Computed values

Task: estimate the PBEsol result for intermetallic W2NiAl3 in #166.
Answer: formation energy per atom -0.25 eV/atom

Task: estimate the r2SCAN result for CoGa2 in Fddd.
Answer: formation energy per atom -0.17 eV/atom